Calculated properties

formula, system, method, remark, result
amorphous oxide of Ga and Zn in the atomic ratio 1:5, "Zn atom (bonded to 4 O; 3.36 Å from the defect) at an O vacancy (charge 0; the missing O was bonded to 4 Zn; nearest metals Zn at 1.5 Å, Zn at 1.5 Å, Zn at 1.9 Å, Zn at 2.4 Å and Zn at 3.4 Å)", DFT (r2SCAN), not checked against measurements; a learned potential made the glass; with the core hole its sign may differ, initial-state Zn 1s binding-energy shift (relative to its element's mean in the defect-free film) -0.44 eV; initial-state Zn 1s binding-energy shift (relative to the same atom without the defect) -0.11 eV
amorphous oxide of Ga and Zn in the atomic ratio 1:1, "Zn atom (bonded to 4 O; 2.92 Å from the defect) at interstitial H (charge -1; as H on metal; nearest metals Ga at 1.5 Å, Zn at 2.8 Å, Zn at 2.9 Å, Ga at 3.1 Å and Ga at 3.2 Å)", DFT (r2SCAN), "not checked against measurements; a learned potential made the glass; usually not the lowest form at this charge; without the cell's charged background, about 0.2 eV higher per unit of positive charge; with the core hole its sign may differ", initial-state Zn 1s binding-energy shift (relative to its element's mean in the defect-free film) -0.07 eV; initial-state Zn 1s binding-energy shift (relative to the same atom without the defect) -0.18 eV
amorphous Ga-Zn oxide (Ga:Zn = 1:2), "Zn atom (bonded to 4 O; 3.36 Å from the defect) at an O vacancy holding two H (charge 0; as two H on metals; the missing O was bonded to 1 Ga and 3 Zn; nearest metals Ga at 1.7 Å, Zn at 2.2 Å, Zn at 2.4 Å, Zn at 2.5 Å and Zn at 3.3 Å)", DFT (r2SCAN), not checked against measurements; a learned potential made the glass; includes a lasting rearrangement of the glass; with the core hole its sign may differ, initial-state Zn 1s binding-energy shift (relative to its element's mean in the defect-free film) 0.01 eV; initial-state Zn 1s binding-energy shift (relative to the same atom without the defect) -0.08 eV
amorphous oxide of In and Zn in the atomic ratio 1:5, "Zn atom (neighbours O at 1.96, 2.00, 2.02 and 2.02 Å; nearest metal Zn at 3.07 Å), sample 6, generated by quenching, no defect introduced", DFT (r2SCAN), not checked against measurements; a learned potential made the glass, initial-state Zn 1s binding-energy shift (relative to its element's mean in the defect-free film) -0.19 eV